DFT results

dissociative electron ionisation of an isolated MnI(CO)2 molecule into MnI(CO)⁺, neutral CO and 2 outgoing electrons / ωB97M-V//ωB97X-D3(BJ) (remark: not checked against measurements) / thermodynamic threshold (T = 0 K): 7.70 eV
gas-phase dissociative ionization e⁻ + LaEtCl2 → LaEtCl + Cl⁺ + 2 e⁻ / CCSD(T)//ωB97X-D3(BJ) (remark: not checked against measurements) / thermodynamic threshold (T = 0 K): 18.22 eV